1. Ca3GeSe4 in Pmm2, no. 25: r²SCAN+rVV10 spontaneous polarisation 15.1 μC/cm², switching barrier upper bound 10.0 meV/atom, polar well depth upper bound 10.0 meV/atom, ideal switching field upper bound 7.1 MV/cm, non-polar reference's energy above the crystal 10.0 meV/atom
2. Ag3VS4 in Pmn2_1, no. 31: r2SCAN spontaneous polarisation 65.6 μC/cm², switching barrier upper bound 173 meV/atom, polar well depth upper bound 173 meV/atom, ideal switching field upper bound 58.3 MV/cm, non-polar reference's energy above the crystal 173 meV/atom
3. MgVO3 in Cmcm, no. 63: r²SCAN+U spontaneous polarisation 0.0 μC/cm²
4. SrLa2HfO6 in R3, no. 146: r2SCAN spontaneous polarisation 62.3 μC/cm², switching barrier upper bound 36.7 meV/atom, polar well depth upper bound 16.4 meV/atom, ideal switching field upper bound 22.3 MV/cm, non-polar reference's energy above the crystal 16.4 meV/atom
5. NaNbO3 in Pmc21: r2SCAN spontaneous polarisation 47.5 μC/cm², switching barrier upper bound 5.5 meV/atom, polar well depth upper bound 5.5 meV/atom, ideal switching field upper bound 2.4 MV/cm, non-polar reference's energy above the crystal 5.5 meV/atom; vs lab value: NaNbO3 (phase not stated): spontaneous polarisation = 12 μC/cm² (at the Curie temperature)
6. Ba5As2OSe in Cmc2_1, no. 36: r²SCAN+rVV10 spontaneous polarisation 11.6 μC/cm², switching barrier upper bound 31.5 meV/atom, polar well depth upper bound 31.5 meV/atom, ideal switching field upper bound 46.0 MV/cm, non-polar reference's energy above the crystal 31.5 meV/atom